Computed values

At the r2SCAN meta-GGA level, Mg6Sn2Sb (P-3m1) shows a formation energy of -0.25 eV atom⁻¹. According to r2SCAN meta-GGA, Fe2Ga (Cmmm) has a formation energy of -0.10 eV atom⁻¹. According to r2SCAN meta-GGA, Fe5Ir3 (Cmmm) has a formation energy of -0.17 eV atom⁻¹. At the r2SCAN+rVV10 level, MgInTeI (R3m) shows a formation energy of -0.70 eV atom⁻¹.